compound  case  theory  remark  initial-state O 1s binding-energy shift (relative to its element's mean in the defect-free film) [eV]  initial-state O 1s binding-energy shift (relative to the same atom without the defect) [eV]
amorphous InGaZnO4 of low density (5.24 g/cm³)  O atom (bonded to 4 In; 3.77 Å from the defect) at an O vacancy (charge +2; the missing O was bonded to 2 In and 2 Zn; nearest metals In at 2.0 Å, Zn at 2.2 Å, Zn at 2.3 Å, Ga at 3.4 Å and Ga at 3.8 Å)  DFT-r2SCAN  not checked against measurements; a learned potential made the glass; includes a lasting rearrangement of the glass; without the cell's charged background, about 0.2 eV higher per unit of positive charge; with the core hole its sign may differ  -0.42  -0.12